DFT results

| formula | space group | case | method | relative enthalpy ΔH vs. the P63mc polymorph (form 1) [meV/atom] |
|---|---|---|---|---|
| 3C-silicon carbide | F-43m, no. 216 | at 12 GPa | revTPSS | 1.20 |